Fe3(P2O7)2 (P1, #1) by DFT-HSE06 → computed Eg^dir 1.59 eV
Li2Mn(AsO4)(CO3) (P2_1/m, #11) by DFT-HSE06 → computed Eg^dir 3.08 eV
Pr2Ta2O7Cl2 (C2/m, #12) by DFT-HSE06 (remark: 4f levels left out) → computed Eg^dir 4.66 eV, computed electronic band gap Eg with SOC included 4.59 eV, computed direct band gap with SOC 4.59 eV
Nd4GaSbS9 (Aea2, #41) by DFT-HSE06 (remark: 4f levels left out) → computed Eg^dir 3.10 eV, computed electronic band gap Eg with SOC included 3.00 eV, computed direct band gap with SOC 3.05 eV
Pu2Br3Cl (C2/m) by DFT-HSE06 → computed Eg^dir 1.15 eV
Fe3Cr12S20 (P-1, #2) by DFT-HSE06 → computed Eg^dir 0.50 eV
Nb4SiSe8 (R3m, #160) by DFT-HSE06 → computed Eg^dir 0.84 eV
Ag3CuCl8 (C2/m, #12) by r2SCAN+rVV10 → computed Eg^dir 0.51 eV